Computed values

IrMoTaMn (F-43m) by rVV10 → volume per atom 15.6 Å³ per atom
TiHfN2 (Pmmn) by PBEsol → E_form -1.95 eV/atom
beta-tridymite SiO2 (P63/mmc), +2.4% shear strain between [1-100] and [0001] by HSE06 → electron band mass 0.60 m0; vs observed: SiO2 (amorphous): electron mass = 0.5 m_e (film, tunnelling effective mass, thermally grown thin oxide, Fowler-Nordheim tunnelling)
WNb3Hf2N6 (Amm2) by HSE06 → N(E) within ~0.4 eV of EF 0.237 states/eV per atom
NiAu3Nb (C2/c) by PBEsol → N(E) within ~0.2 eV of EF 0.505 states/eV per atom
GaNiZr4 (P4/mcc) by r2SCAN → volume per atom 19.4 Å³ per atom
SnW2S6 (P3m1), biaxially strained by -2% in the (0001) plane by rev-vdW-DF2 → volume per atom 19.0 Å³ per atom
Ag3LiNaKP2 (R3m) by HSE06 → absorption edge at α = 10 μm⁻¹ 1.801 eV, real part of the complex refractive index at 589 nm 3.597, real part of the complex refractive index at 193 nm 1.138, imaginary part of the refractive index at 193 nm 1.510